{"compound": "BaPtH6", "space_group": "R-3m, #166", "method": "DFT-r2SCAN", "absolute Raman efficiency of the dominant line in the 1800–2800 cm⁻¹ window [10⁻⁹ per cm and steradian]": 1795.0}
{"compound": "Mg2RuH6", "space_group": "R-3, #148", "method": "DFT-r2SCAN", "absolute Raman efficiency of the dominant line in the 1800–2800 cm⁻¹ window [10⁻⁹ per cm and steradian]": 1263.8}
{"compound": "Rb2PtH6", "space_group": "Fm-3m, #225", "method": "DFT-r2SCAN", "absolute Raman efficiency of the dominant line in the 1800–2800 cm⁻¹ window [10⁻⁹ per cm and steradian]": 207.0}